formula, symmetry, system, method, vt (polycrystal) [km/s], θD from the mean sound velocity [K]
SmSnO, "P4/nmm, #129", same cell size and shape as LuSnO, GGA-PBEsol, 2.096, 263.6
VRuCoPt, "Pmmm, #47", -, HSE, 3.746, 530.5
Cd4Se2STe, "P1, #1", "P1 site ordering, fraction of unlike pairs = 80%", Stillinger-Weber (force field), 2.290, 248.4